Simulation summary

| compound | symmetry | theory | result |
|---|---|---|---|
| kukharenkoite-(La) (Ba2LaC3O9F) | - | r2SCAN meta-GGA | second-order elastic constant C44 38.5 GPa; second-order elastic constant C55 25.5 GPa; second-order elastic constant C66 27.1 GPa; second-order elastic constant C15 -7.2 GPa; second-order elastic constant C25 -5.1 GPa; second-order elastic constant C35 -2.9 GPa |
| Ga2Ra3Ge4O14 | P321, trigonal | r2SCAN meta-GGA | calculated band gap Eg 2.75 eV |